[PET-MAD-S 1.6 (machine-learned potential)] wurtzite SiC, (101̄0) plane strained biaxially by +1.2%: lowest ω_opt(Γ) (< 0 if imaginary) = 261.2 cm⁻¹
[DFT-PBEsol] TiSi (Cmmm), -3% strain along the [001] axis, no transverse cell relaxation: lowest ω_opt(Γ) (< 0 if imaginary) = 172.8 cm⁻¹